Calculated properties

Formula  Symmetry  Case  Functional  Remark  Result
LuSi  Cmcm  Lu on Si's site paired with one Si vacancy  r2SCAN  not checked against measurements  pressure derivative of the migration enthalpy, ∂Hm/∂p, for hops along c 7.1 Å³; Vineyard prefactor of the jump rate, c-axis hop 32 THz; absolute value of the imaginary vibrational frequency at the transition state for the jump along the c axis 4.2 THz
monoclinic HfO2  P21/c  interstitial B, charge +3, atom: Hf with 7 O at 2.02 to 2.28 Å and 1 B at 2.36 Å, 2.4 Å from the defect  r2SCAN  -  QTAIM atomic charge of Hf in the ground state 2.61 e; change in Hf Bader charge relative to the perfect crystal -0.04 e
Al5Mo  #167  exchange of a host Al atom with a neighboring Al vacancy, migration from Al site 12c to Al site 18e, 2.76 Å apart, Δr = (0.32, 0.33, -0.09) in reduced coordinates  PBEsol  not checked against measurements  activation barrier for the jump 0.87 eV; saddle-point energy relative to the final state of the forward jump 0.66 eV
the gas-phase dissociation LaOF → LaO + F  -  -  PBE0-D3(BJ)//ωB97X-D3(BJ)  not checked against measurements  D_0 6.01 eV
monoclinic Ga2O3  -  Mg dopant on a Ga site (MgGa), Ga site type: 6 × O at mean 2.00 Å, spin polarization 2 μB at q = +1 and 1 μB at q = 0, metastable minimum used for q = 0  DD-r2SCAN  from an extrapolated curve; such values missed their lab check  structural relaxation energy of the q = +1 state from the atomic positions of the q = 0 state 1.28 eV; Huang–Rhys factor S for relaxation in charge state +1 from the geometry of charge state 0 34
Ge  -  Te at a substitutional site (TeGe)  r2SCAN with HSE06 band edges  this method missed its lab check  highest thermodynamically stable charge state 2 e; q_min (lowest stable charge state) 0.00 e
gas-phase dissociation YH(NHMe)2 → YH(NHMe) + NHMe  -  -  r2SCAN-D4//ωB97X-D3(BJ)  not checked against measurements  D_0 3.72 eV
interstitial oxygen near the interface of SiO2 on Si3N4  -  within amorphous SiO2, 5.5 Å off interface 1, attached to 2 Si in charge state q = 0, to 2 Si in charge state q = -2  HISS  one site in one model; shallow levels aren't counted; the defect moves or rebonds away from this site; its depth differs with its charge  equilibrium trap charge state with EF at Ev of a-Si3N4 0.00 e; stable defect charge for the Fermi level at the bottom of the conduction band of amorphous Si3N4 -2 e